formula	case	theory	remark	Bader charge of Cl (ground state) [e]	Bader charge of Cl (with the core hole, counting its charge) [e]	adsorbate's gain of Bader electrons with the core hole (which overstates the charge transfer)
amorphous Al2O3 with 7.2 F per nm²	Cl atom (bonded to Ta, and to Al of the surface; Cl-Ta 2.62 Å, Cl-surface Al 2.19 Å) of intact adsorbed TaCl5, coverage 0.90 per nm²	r2SCAN on r2SCAN+rVV10 geometries	one small patch, and a learned potential made the glass; the surface is metastable, as it has a lower form; a bond of the surface opens	-0.74	-0.02	0.14
clean m-HfO2(-111)	Cl atom (bonded to 2 Hf of the surface) of reacted Si2Cl6 (split into Cl4Si2 (on Hf and O) and 2 × Cl (on Hf)), areal coverage of 0.76 per square nanometer	r2SCAN on r2SCAN+rVV10 geometries	other products may be lower	-0.70	0.02	0.22
Si(100)-(2×1), with one NH2 and one H on each dimer, and every NH2 on the same side of the row	Cl atom (bonded to Si; one of 2 alike) of intact adsorbed SiHCl3, coverage 0.85 per nm²	r2SCAN on r2SCAN+rVV10 geometries	-	-0.75	0.02	0.14
clean Ru(0001)	Cl atom (bonded to Ta, and to Ru of the surface; one of 2 alike) of intact adsorbed TaCl5, areal coverage of 0.99 per square nanometer	r2SCAN on r2SCAN+rVV10 geometries	-	-0.52	-0.02	0.71